DFT results

According to GGA-PBEsol, Pd<sub>Ru</sub> in La-Ru-Ga compound LaRu<sub>2</sub>Ga<sub>2</sub> (space group I4/mmm, no. 139) (1 out of 10) has a density of electronic states g(E) within roughly 0.4 eV on either side of the Fermi level of 0.680 states/eV per atom.